First-principles data

We ran r²SCAN+rVV10 on Cs2RbAuF6 (#139) and found that its cell volume per atom is 21.4 Å3/atom.